Calculated properties

optB88-vdW//r2SCAN+rVV10 predicts that the reaction Hf(NMe2)4 → C8H23HfN4* + H* (by C-H scission; Hf(NMe2)4 = tetrakis(dimethylamido)hafnium) at a full inhibitor layer of aniline (bound by aniline → C6H6N* + H*; 2.7 per nm²), less one molecule per cell, on bare NiSi(010) surface, indexed in Pnma with b as the shortest axis (1.13 nm² cell) (remark: not checked against measurements; the slab has a lower form) has a reaction energy with the products still adsorbed, referenced to the separated reactants of -0.35 eV.